Simulation summary

formula; symmetry; method; rigidity modulus [GPa]; elastic modulus [GPa]
Cu₂BeSnTe₄; I4̄2m; r2SCAN+rVV10; 27; 69
La3Co; Pnma; r2SCAN meta-GGA; 13; 33
AgBiO₂; P2₁/m; r2SCAN+D4; 17; 46
InSbS; C2/m; r2SCAN+rVV10; 11; 28
ScO; Fm-3m; r2SCAN meta-GGA; 109; 276
K2Y2B2P4O16(OH)2; P-1; r2SCAN meta-GGA; 26; 65
C₆H₅O₄N₂F; P2₁/c; r2SCAN+rVV10; 8; 21
CaY₃Au₂; Pmc2₁; r2SCAN meta-GGA; 22; 59